* baddeleyite-type HfO<sub>2</sub>, As interstitial: G0W0 from r²SCAN + r²SCAN relaxation energies (remark: a lower state may be missing; an unsure finite-size correction; the host's gap may be too narrow; not converged with the cell's size; not checked against measurements) transition level above valence band (+5/+3) 0.98 eV